formula  symmetry  method  result  expt.
aluminum oxychloride (AlOCl)  Pca21, orthorhombic  DFT-HSE06  computed lowest direct bandgap 5.61 eV  -
uranyl chloride (UO2Cl2)  I4122, tetragonal  r2SCAN+U  computed lowest direct bandgap 2.69 eV  -
barium calcium iridium hydride (BaCaIrH5)  P4/nmm, tetragonal  DFT-r2SCAN  computed lowest direct bandgap 0.54 eV  -
potassium molybdenum fluoride (KMoF4)  P21, monoclinic  DFT-HSE06  computed lowest direct bandgap 4.38 eV  -
CsTeO3  R3m  DFT-HSE06  computed lowest direct bandgap 0.97 eV  -
barium carbonate (BaCO3)  R3m, rhombohedral  DFT-HSE06  computed lowest direct bandgap 6.82 eV  -
CsYHgS3  Cmcm  DFT-HSE06  computed lowest direct bandgap 3.06 eV  -
rhombohedral perovskite potassium niobate  -  DFT-HSE06  computed lowest direct bandgap 4.87 eV; density 4.61 g/cc; energy relative to the most stable decomposition products -54 meV per atom  KNbO3 (distorted perovskite, Amm2): density = 4.62 g/cm³
sodium zinc antimonide (NaZnSb)  P4/nmm, tetragonal  DFT-HSE06  computed lowest direct bandgap 0.06 eV  -
CsV2AsO8  P-3, trigonal  DFT-HSE06  computed lowest direct bandgap 4.31 eV  -
rubidium gold iodide (RbAuI2)  I-42m, tetragonal  DFT-HSE06  computed lowest direct bandgap 3.55 eV  -
sodium palladium arsenide (Na2PdAs2)  Cmcm, orthorhombic  DFT-HSE06  computed lowest direct bandgap 1.08 eV  -
Rb2MgGeTe4  I-42m, tetragonal  DFT-HSE06  computed lowest direct bandgap 1.67 eV  -
yttrium copper selenide (YCuSe2)  Pnma, orthorhombic  DFT-HSE06  computed lowest direct bandgap 2.26 eV  -
MgInF3  Pm-3m  DFT-HSE06  computed lowest direct bandgap 4.07 eV  -
Li3VTe2O9  P-1  r2SCAN+U  computed lowest direct bandgap 2.63 eV  -
CsAgF3 perovskite  I4/mcm  DFT-HSE06  computed lowest direct bandgap 2.17 eV; density 5.25 g/cc  -
potassium cadmium aluminum antimonide (KCdAlSb2)  Cmme, orthorhombic  DFT-HSE06  computed lowest direct bandgap 0.58 eV  -
Na2ZnS2  Ibam  DFT-PBE  computed lowest direct bandgap 2.37 eV  -
Zr(OH)2S  P4mm  DFT-HSE06  computed lowest direct bandgap 3.67 eV  -
cadmium hafnium tin oxide (Cd2HfSnO6)  R3, rhombohedral  r2SCANh  computed lowest direct bandgap 3.64 eV; density 7.90 g/cc; energy relative to the most stable decomposition products 42 meV per atom  -
BiInO3  Pnma  DFT-HSE06  computed lowest direct bandgap 3.79 eV; computed fundamental gap including spin–orbit effects 3.37 eV; density 9.04 g/cc; energy relative to the most stable decomposition products 59 meV per atom  -
Be3Se2S  Cmc21  HSEsol  computed lowest direct bandgap 4.05 eV; density 3.80 g/cc; energy relative to the most stable decomposition products 13 meV per atom  -
MnAl3O6  P1  r2SCAN+U  computed lowest direct bandgap 1.38 eV  -
lithium orthoborate (Li3BO3)  P63/m, hexagonal  DFT-r2SCAN  computed lowest direct bandgap 6.19 eV  -
sodium nickel cobalt oxide (Na3Ni2CoO6)  C2/m, monoclinic  r2SCAN+U  computed lowest direct bandgap 0.10 eV  -
KPbIO6  P312  DFT-HSE06  computed lowest direct bandgap 3.22 eV  -
Cs2Ni2O3  I4/mmm  DFT-r2SCAN  computed lowest direct bandgap 2.07 eV  -
calcium cobalt oxide (Ca2CoO4)  Pnma, orthorhombic  DFT-HSE06  computed lowest direct bandgap 3.34 eV; density 3.32 g/cc  -
strontium aluminum fluoride (SrAlF5)  P212121, orthorhombic  DFT-r2SCAN  computed lowest direct bandgap 8.47 eV  -
(H3O)LiSO4  R3, rhombohedral  DFT-HSE06  computed lowest direct bandgap 7.43 eV  -
CuAu3I4  C2/m  DFT-HSE06  computed lowest direct bandgap 2.69 eV  -